Simulation summary

r²SCAN gives the (001) surface of NiIr2 in Immm (ending in half a plane of Ni over Ir) an outward displacement of the outermost Ni atoms relative to the slab centre of -0.18 Å. r²SCAN gives the (100) surface of Ge3Se4 in C2/m (ending in Ge over 2 Se) a work function of 4.71 eV. r2SCAN with HSE06 band edges predicts that an As-on-P antisite defect (AsP) in ZnGeAsP in Cc (defect formation energy minimized over growth conditions) has a defect formation enthalpy with the Fermi energy at midgap of 0.04 eV. HSE06 on a learned potential's paths predicts that La migration by the vacancy mechanism in orthorhombic LaScO3 in Pnma (charge: 3, path: the easiest) has a barrier height for migration of 3.27 eV.